Simulation summary

[r²SCAN on HSE06 geometries] α-quartz silica, complex formed by an Al atom occupying a Si lattice site and an As atom occupying a Si lattice site, charge -1, spin 1/2, about C1 symmetry, nucleus: O with 1 Si at 1.61 Å and 1 As at 1.84 Å, 1.84 Å from the atom with the most spin (remark: this charge is never the stable one; in a test radical the isotropic part was over 25% off the all-electron value): isotropic hyperfine parameter a for ¹⁷O = -144 MHz, anisotropic part b of the ¹⁷O hyperfine interaction (A∥ = a_iso + 2b) = -37.4 MHz
[hybrid DFT (HSE06)] alpha-Al2O3 (R-3c), C on Al's site next to a vacancy of Al, charge +2, spin 2, about C1 symmetry, nucleus: O with 4 Al at 1.86 to 2.06 Å, 2.41 Å from the atom with the most spin (remark: the ground state is unsure): isotropic hyperfine parameter a for ¹⁷O = -6.71 MHz, anisotropic part b of the ¹⁷O hyperfine interaction (A∥ = a_iso + 2b) = -7.21 MHz, nuclear quadrupole coupling constant of ¹⁷O = -1.23 MHz, asymmetry parameter η = 0.65, atomic spin population (Voronoi partitioning) = 0.168 electrons, s-orbital spin population in the atom's PAW sphere = 0.005 electrons
[hybrid DFT (HSE06)] bixbyite In2O3 (Ia-3), N on O's site, charge 0, spin 1/2, about C1 symmetry, nucleus: O with 4 In at 2.15 to 2.25 Å, 2.89 Å from the atom with the most spin: isotropic hyperfine parameter a for ¹⁷O = -6.66 MHz, anisotropic part b of the ¹⁷O hyperfine interaction (A∥ = a_iso + 2b) = -6.38 MHz, nuclear quadrupole coupling constant of ¹⁷O = 2.33 MHz, asymmetry parameter η = 0.69, atomic spin population (Voronoi partitioning) = 0.033 electrons, s-orbital spin population in the atom's PAW sphere = 0.001 electrons
[hybrid DFT (HSE06)] monoclinic hafnium oxide (P2₁/c), Co atom occupying a Hf lattice site, charge +1, spin 1, about C1 symmetry, nucleus: O with 1 Co at 1.86 Å and 2 Hf at 2.08 to 2.09 Å, 1.86 Å from the atom with the most spin (remark: a lower, rearranged state exists; the ground state is unsure): isotropic hyperfine parameter a for ¹⁷O = -1.16 MHz, anisotropic part b of the ¹⁷O hyperfine interaction (A∥ = a_iso + 2b) = 8.05 MHz, nuclear quadrupole coupling constant of ¹⁷O = -7.65 MHz, asymmetry parameter η = 0.34, atomic spin population (Voronoi partitioning) = -0.067 electrons, p contribution to the site's PAW-sphere spin magnetisation = -0.059 electrons